Calculated properties

VASP (PBE, rigid bands) predicts that CN|Ge4|Br at −1.5% strain with 20×10¹² electrons per cm² has a bandgap Stark shift of -23 meV.